[DFT-r2SCAN] Na3N (space group Pnma): B0 = 23 GPa
[DFT-r2SCAN] SrLaC4 (space group P2/c): reflectance contrast between polarisations at 633 nm = 32 points, ⟨ε2^inter⟩ (λ = 800–2500 nm) = 6.7, volume-normalized absorption cross-section of a small spherical particle in water, averaged over λ = 700–1350 nm = 36.6 μm² per μm³, volume-normalized absorption cross-section of a small spherical particle in water, averaged over λ = 400–700 nm = 11.2 μm² per μm³
[Boltzmann equation in r2SCAN] LaAcAl2O6 (space group Fm-3m), temperature: 300: r2SCAN direction-averaged lattice thermal conductivity κL at room temperature = 8.9 W/m·K, κ_lat along the lowest-conductivity axis (T = 300 K, BTE, r²SCAN) = 8.87 W/m·K, κL,max/κL,min at room temperature (r2SCAN, BTE) = 1.00, mean fractional phonon linewidth at room temperature from r²SCAN Boltzmann transport calculations = 2.22 %, fraction of the phonon thermal conductivity carried by interband tunneling at room temperature (r2SCAN BTE) = 7.23 %
[DFT-r2SCAN] In11S16 (space group P-4m2): heat of formation = -0.7 eV per atom
[HSE06, of the electrons alone, at long wavelengths] pyrochlore Lu2Ti2O7: linear birefringence = 0.000, refractive index = 2.214
[r2SCAN+rVV10] (123) CuHgZnAlS4 surface (space group I-4) (remark: may be polar): surface energy = 0.8 J/m²
[DFT-r2SCAN] ScPt3B (space group P4/nmm): heat of formation = -0.8 eV per atom
[r2SCAN+U] CsCoMn2O6 (space group C2/m): B0 = 69 GPa